Calculated properties

Q: What does r2SCAN+U give for a disordered solid solution of LaSc0.75V0.25O3 (Pnma)?
A: The mixing enthalpy ΔH_mix is 5.2 meV atom⁻¹, the alloy interaction parameter is 0.138 eV per shared site, the calculated density is 5.94 g/cm^3 and the unit-cell volume increase over the Vegard value is 0.1 %.

Task: estimate the r²SCAN result for a random alloy of Sc0.733Zr0.267N (Fm-3m) (remark: Its Zr was calculated without spin, though such an ion may have a moment. In our three tests the state with spin was the lower, so these values may be a wrong state's).
Answer: mixing enthalpy ΔH_mix -40.7 meV atom⁻¹, alloy interaction parameter -0.417 eV per shared site, calculated density 5.13 g/cm^3 and unit-cell volume increase over the Vegard value -0.1 %